DFT results

crystal  system  method  d(O_ads–Mo_surf), shortest [Å]  d(C_ads–Mo_surf), shortest [Å]  Mo height of the precursor above the pristine layer's top heavy atom [Å]  Bader charge of the adsorbate [e]
bare Mo(110)  tricarbonyl(cycloheptatriene)molybdenum adsorbed on a full inhibitor layer of acetylacetone (enol) (bound by Hacac → C5H7O2* + ½ H2; 3.3 per nm²), less one molecule per cell,, 1.54 nm² cell  r2SCAN+rVV10  2.09  2.15  -0.4  -1.70